First-principles data

## CuSnSbSe<sub>3</sub> in #11
r2SCAN + spin-orbit coupling results
remark: The undoped crystal's own electrons and holes change the coefficient by 10 μV/K or more up to 10¹⁹ per cm³ at 600 K and up to 10²⁰ at 900 K, and the second set's often at heavier doping and lower temperature too. Those values, of which some even have their sign reversed, hang on the gap, and on giving electrons and holes the same relaxation time. r2SCAN usually makes a gap too narrow. HSE06 gives these bands a gap of 0.66 eV
intrinsic electron or hole concentration at room temperature: 8.9e+15 cm⁻³
intrinsic electron or hole concentration at 600 K: 1.9e+18 cm⁻³
intrinsic electron or hole concentration at 900 K: 1.5e+19 cm⁻³

## Ti3Ni4Bi2Sb2 in I-42m
HSE06 + spin-orbit coupling results
intrinsic electron or hole concentration at room temperature: 2.4e+14 cm⁻³
intrinsic electron or hole concentration at 600 K: 3.2e+17 cm⁻³
intrinsic electron or hole concentration at 900 K: 5.1e+18 cm⁻³

## chalcopyrite silver selenogallate
HSE06 + spin-orbit coupling results
intrinsic electron or hole concentration at 900 K: 4.5e+15 cm⁻³

## AgHg<sub>2</sub>AlS<sub>4</sub> in #121
HSE06 + spin-orbit coupling results
intrinsic electron or hole concentration at 900 K: 5.6e+15 cm⁻³

## TmIr3B2 in P6/mmm
HSE results
intrinsic electron or hole concentration at room temperature: 2.2e+21 cm⁻³
intrinsic electron or hole concentration at 600 K: 2.2e+21 cm⁻³
intrinsic electron or hole concentration at 900 K: 2.3e+21 cm⁻³

## Sc<sub>2</sub>Rh<sub>5</sub>AlB<sub>2</sub> in #127
r2SCAN + spin-orbit coupling results
remark: The undoped crystal's own electrons and holes change the coefficient by 10 μV/K or more up to 10²¹ per cm³ at 300 K, up to 10²¹ at 600 K and up to 10²¹ at 900 K, and the second set's often at heavier doping and lower temperature too. Those values hang on the overlap, and on giving electrons and holes the same relaxation time. r2SCAN can close a real gap. HSE06 gives these bands no gap
intrinsic electron or hole concentration at room temperature: 1.3e+21 cm⁻³
intrinsic electron or hole concentration at 600 K: 1.4e+21 cm⁻³
intrinsic electron or hole concentration at 900 K: 1.5e+21 cm⁻³

## potassium diuranate in #14
r2SCAN + spin-orbit coupling results
intrinsic electron or hole concentration at 900 K: 3.8e+16 cm⁻³

## CuHg2InS4 in Pmn21
r2SCAN + spin-orbit coupling results
remark: The undoped crystal's own electrons and holes change the coefficient by 10 μV/K or more up to 10¹⁹ per cm³ at 300 K, up to 10²⁰ at 600 K and up to 10²⁰ at 900 K, and the second set's often at heavier doping and lower temperature too. Those values, of which some even have their sign reversed, hang on the gap, and on giving electrons and holes the same relaxation time. r2SCAN usually makes a gap too narrow. HSE06 gives these bands a gap of 0.73 eV
intrinsic electron or hole concentration at room temperature: 1.2e+18 cm⁻³
intrinsic electron or hole concentration at 600 K: 6e+18 cm⁻³
intrinsic electron or hole concentration at 900 K: 1.6e+19 cm⁻³

## Ca<sub>3</sub>Al<sub>2</sub>Ge<sub>2</sub> in #71
HSE06 + spin-orbit coupling results
intrinsic electron or hole concentration at room temperature: 2.8e+21 cm⁻³
intrinsic electron or hole concentration at 600 K: 2.8e+21 cm⁻³
intrinsic electron or hole concentration at 900 K: 2.8e+21 cm⁻³

## laffittite (AgHgAsS<sub>3</sub>)
r2SCAN + spin-orbit coupling results
intrinsic electron or hole concentration at 900 K: 1.7e+16 cm⁻³

## Pb2PdBr6 in P21/c
r2SCAN + spin-orbit coupling results
remark: The undoped crystal's own electrons and holes change the coefficient by 10 μV/K or more up to 10¹⁸ per cm³ at 900 K, and the second set's often at heavier doping and lower temperature too. Those values hang on the gap, and on giving electrons and holes the same relaxation time. r2SCAN usually makes a gap too narrow. HSE06 gives these bands a gap of 2.34 eV
intrinsic electron or hole concentration at 600 K: 2.8e+15 cm⁻³
intrinsic electron or hole concentration at 900 K: 3.3e+17 cm⁻³

## YRh<sub>3</sub>C in #221
r2SCAN + spin-orbit coupling results
remark: The undoped crystal's own electrons and holes change the coefficient by 10 μV/K or more up to 10²⁰ per cm³ at 300 K, up to 10²¹ at 600 K and up to 10²¹ at 900 K, and the second set's often at heavier doping and lower temperature too. Those values, of which some even have their sign reversed, hang on the overlap, and on giving electrons and holes the same relaxation time. r2SCAN can close a real gap. HSE06 gives these bands no gap
intrinsic electron or hole concentration at room temperature: 6.2e+20 cm⁻³
intrinsic electron or hole concentration at 600 K: 6.6e+20 cm⁻³
intrinsic electron or hole concentration at 900 K: 8e+20 cm⁻³

## Th3P4-type Th<sub>3</sub>Sb<sub>4</sub>
r2SCAN + spin-orbit coupling results
remark: The undoped crystal's own electrons and holes change the coefficient by 10 μV/K or more up to 10¹⁹ per cm³ at 300 K, up to 10²⁰ at 600 K and up to 10²⁰ at 900 K, and the second set's often at heavier doping and lower temperature too. Those values hang on the gap, and on giving electrons and holes the same relaxation time. r2SCAN usually makes a gap too narrow. HSE06 gives these bands a gap of 0.07 eV
intrinsic electron or hole concentration at room temperature: 2.7e+18 cm⁻³
intrinsic electron or hole concentration at 600 K: 2.3e+19 cm⁻³
intrinsic electron or hole concentration at 900 K: 6.9e+19 cm⁻³

## HgCdSeS in #160
HSE06 + spin-orbit coupling results
intrinsic electron or hole concentration at room temperature: 2.5e+13 cm⁻³
intrinsic electron or hole concentration at 600 K: 2.8e+16 cm⁻³
intrinsic electron or hole concentration at 900 K: 4.1e+17 cm⁻³

## In<sub>2</sub>SiTe<sub>6</sub> in #15
r2SCAN + spin-orbit coupling results
remark: The undoped crystal's own electrons and holes change the coefficient by 10 μV/K or more up to 10¹⁹ per cm³ at 900 K, and the second set's often at heavier doping and lower temperature too. Those values, of which some even have their sign reversed, hang on the gap, and on giving electrons and holes the same relaxation time. r2SCAN usually makes a gap too narrow. HSE06 gives these bands a gap of 1.22 eV
intrinsic electron or hole concentration at 600 K: 4.6e+16 cm⁻³
intrinsic electron or hole concentration at 900 K: 1.6e+18 cm⁻³

## InSiTe in #166
r2SCAN + spin-orbit coupling results
remark: The undoped crystal's own electrons and holes change the coefficient by 10 μV/K or more up to 10¹⁸ per cm³ at 600 K and up to 10¹⁹ at 900 K, and the second set's often at heavier doping and lower temperature too. Those values, of which some even have their sign reversed, hang on the gap, and on giving electrons and holes the same relaxation time. r2SCAN usually makes a gap too narrow. HSE06 gives these bands a gap of 0.78 eV
intrinsic electron or hole concentration at room temperature: 3.3e+14 cm⁻³
intrinsic electron or hole concentration at 600 K: 1.7e+17 cm⁻³
intrinsic electron or hole concentration at 900 K: 2.1e+18 cm⁻³

## BaBi<sub>2</sub>O<sub>6</sub> in #70
r2SCAN + spin-orbit coupling results
intrinsic electron or hole concentration at 900 K: 7e+15 cm⁻³

## Pd<sub>5</sub>ZnSe in #123
r2SCAN + spin-orbit coupling results
remark: The undoped crystal's own electrons and holes change the coefficient by 10 μV/K or more up to 10²¹ per cm³ at 300 K, up to 10²¹ at 600 K and up to 10²¹ at 900 K, and the second set's often at heavier doping and lower temperature too. Those values hang on the overlap, and on giving electrons and holes the same relaxation time. r2SCAN can close a real gap. HSE06 gives these bands no gap
intrinsic electron or hole concentration at room temperature: 1.3e+21 cm⁻³
intrinsic electron or hole concentration at 600 K: 1.4e+21 cm⁻³
intrinsic electron or hole concentration at 900 K: 1.6e+21 cm⁻³

## Tl2HgGeTe4 in I-42m
r2SCAN + spin-orbit coupling results
remark: The undoped crystal's own electrons and holes change the coefficient by 10 μV/K or more up to 10¹⁹ per cm³ at 300 K, up to 10²⁰ at 600 K and up to 10²⁰ at 900 K, and the second set's often at heavier doping and lower temperature too. Those values, of which some even have their sign reversed, hang on the gap, and on giving electrons and holes the same relaxation time. r2SCAN usually makes a gap too narrow. HSE06 gives these bands a gap of 0.32 eV
intrinsic electron or hole concentration at room temperature: 1.1e+18 cm⁻³
intrinsic electron or hole concentration at 600 K: 8.8e+18 cm⁻³
intrinsic electron or hole concentration at 900 K: 2.7e+19 cm⁻³

## KCdSb in #129
r2SCAN + spin-orbit coupling results
remark: The undoped crystal's own electrons and holes change the coefficient by 10 μV/K or more up to 10²⁰ per cm³ at 300 K, up to 10²⁰ at 600 K and up to 10²⁰ at 900 K, and the second set's often at heavier doping and lower temperature too. Those values, of which some even have their sign reversed, hang on the gap, and on giving electrons and holes the same relaxation time. r2SCAN usually makes a gap too narrow. HSE06 gives these bands a gap of 0.14 eV
intrinsic electron or hole concentration at room temperature: 2.3e+19 cm⁻³
intrinsic electron or hole concentration at 600 K: 4.8e+19 cm⁻³
intrinsic electron or hole concentration at 900 K: 7.5e+19 cm⁻³

## Y<sub>2</sub>Ru<sub>3</sub>Ge<sub>5</sub> in #72
r2SCAN + spin-orbit coupling results
remark: The undoped crystal's own electrons and holes change the coefficient by 10 μV/K or more up to 10²⁰ per cm³ at 300 K, up to 10²¹ at 600 K and up to 10²¹ at 900 K, and the second set's often at heavier doping and lower temperature too. Those values hang on the overlap, and on giving electrons and holes the same relaxation time. HSE06 gives these bands no gap
intrinsic electron or hole concentration at room temperature: 1.9e+20 cm⁻³
intrinsic electron or hole concentration at 600 K: 3.6e+20 cm⁻³
intrinsic electron or hole concentration at 900 K: 6.2e+20 cm⁻³

## CGSe in #156
HSE06 + spin-orbit coupling results
intrinsic electron or hole concentration at room temperature: 2.1e+19 cm⁻³
intrinsic electron or hole concentration at 600 K: 5.8e+19 cm⁻³
intrinsic electron or hole concentration at 900 K: 9.7e+19 cm⁻³

## Pt<sub>5</sub>InP in #123
r2SCAN + spin-orbit coupling results
remark: The undoped crystal's own electrons and holes change the coefficient by 10 μV/K or more up to 10²⁰ per cm³ at 300 K, up to 10²¹ at 600 K and up to 10²¹ at 900 K, and the second set's often at heavier doping and lower temperature too. Those values, of which some even have their sign reversed, hang on the overlap, and on giving electrons and holes the same relaxation time. r2SCAN can close a real gap. HSE06 gives these bands no gap
intrinsic electron or hole concentration at room temperature: 1.6e+21 cm⁻³
intrinsic electron or hole concentration at 600 K: 1.7e+21 cm⁻³
intrinsic electron or hole concentration at 900 K: 1.8e+21 cm⁻³

## LiSrBi in Pnma
r2SCAN + spin-orbit coupling results
remark: The undoped crystal's own electrons and holes change the coefficient by 10 μV/K or more up to 10¹⁸ per cm³ at 600 K and up to 10¹⁹ at 900 K, and the second set's often at heavier doping and lower temperature too. Those values hang on the gap, and on giving electrons and holes the same relaxation time. r2SCAN usually makes a gap too narrow. HSE06 gives these bands a gap of 0.50 eV
intrinsic electron or hole concentration at room temperature: 1.5e+15 cm⁻³
intrinsic electron or hole concentration at 600 K: 3.8e+17 cm⁻³
intrinsic electron or hole concentration at 900 K: 3.4e+18 cm⁻³